Simulation summary

Formula & Symmetry & Case & Method & Remark & Formation energy [eV] \\
\hline
Zn$_{2}$CaP$_{2}$ & P$\bar{3}$m1 & neutral vacant zinc site, 30-atom cell, chemical potentials of the pure elements & WC & doubtful: it includes the strain energy of another functional's geometry & 2.22 \\